Computed values

| Compound | System | Theory | Remark | Energetically favored charge state with EF at the VBM of germanium [e] | Stable charge state at the Ge CBM [e] |
|---|---|---|---|---|---|
| interfacial Ge dangling bond (O₂Ge back-bonds) at the Ge(001)/GeO2 interface, structural model 2 | 1.2 Å into the amorphous GeO2 from interface 1 | HSE06 | one site in one model; shallow levels aren't counted | 1 | -1 |